Calculated properties

Crystal  Case  Functional  Maximum Cl–Ta–O valence angle [degrees]  Angle O-Ta-O [degrees]
gaseous TaCl4(hfac)⁺  doublet, cation of: tetrachloro(hexafluoroacetylacetonato)tantalum  ωB97X-D3(BJ)  166  75